tetragonal InAlSb2 [I-42d, No. 122] was studied in r2SCAN and r2SCAN+rVV10 (remark: signs depend on the cell's orientation), where its ions' part of the Pockels coefficient (r63) equals 0.44 pm/V and its ions' part of the Pockels coefficient (r41) equals 0.76 pm/V.